Computed values

Formula & Space group & System & Functional & Remark & N↑ − N↓ in the atom's Voronoi cell [electrons] & p-orbital spin population in the atom's PAW sphere [electrons] & d-orbital spin population in the atom's PAW sphere [electrons] \\
\hline
HfSiO4 & I41/amd & B on Si's site next to B on Si's site, charge -1, spin 1/2, about C1 symmetry, nucleus: Hf with 8 O at 2.08 to 2.37 Å, 2.32 Å from the atom with the most spin & HSE06 & this charge is never the stable one & -0.011 & -0.001 & -0.010 \\